Task: estimate the r²SCAN+rVV10//rev-vdW-DF2 result for Ru(dmbd)(CO)₃(ads) → Ru(CH₃C(CH)C(CH₂)CH₃)(CO)₃(ads) + H(ads) on Ru(0001) bearing 3.8 CO per square nanometre (1.59 nm² cell, dmbd: 2,3-dimethylbutadiene) (remark: the same calculation in rev-vdW-DF2 missed its lab check on clean surfaces' barriers; the clean surface's value is doubtful).
Answer: transition-state energy relative to that on the clean surface, both referenced to the gas phase 0.02 eV